We ran PBEsol on SrZrTeO6 (P312) and found that its static permittivity is 11.9.

When RbK2Cu3P2 (R-3m) (+2.25% uniaxial strain along [11-20], other dimensions held) is calculated with LDA (remark: doubtful), the mean electron mass is 0.44 m_e.

When SrLa4Mg intermetallic (P4/mmm, tetragonal) is calculated with r2SCAN, the elastic constant C33 is 31.05 GPa, the elastic constant C44 is 19.47 GPa, the Poisson's ratio (Hill average) is 0.271, the longitudinal speed of sound in a polycrystal is 2.828 km/s, the transverse speed of sound in a polycrystal is 1.585 km/s and the elastic Debye temperature is 156.3 K.

When Hg4P6N12S (I-43m, cubic) is calculated with PET-OMat-S (machine-learned potential), the shear modulus (Hill average) is 66.10 GPa, the Young's modulus (Hill average) is 172.8 GPa, the elastic constant C11 is 224.5 GPa, the elastic constant C12 is 111.1 GPa, the elastic constant C44 is 73.22 GPa and the Poisson's ratio (Hill average) is 0.307.

We ran PBEsol on iron silicide (Fe3Si2) (R-3m, rhombohedral) (under biaxial strain of -0.75% in the (0001) plane) and found that its net moment is 0.92 μB/atom.

We ran r²SCAN+rVV10 on MoSeTe (Cm, monoclinic) and found that its calculated band gap is 0.81 eV.

We ran HSE06 on Al2B4NAs5 (Cm, monoclinic) and found that its calculated band gap is 0.62 eV.

When barium titanium tin oxide (Ba2TiSnO6) (P4/mmm, tetragonal) (at the lattice parameters of Ba2ZrSnO6) is calculated with PET-MAD-S 1.6+D3(BJ) (machine-learned potential), the bulk modulus is 118 GPa.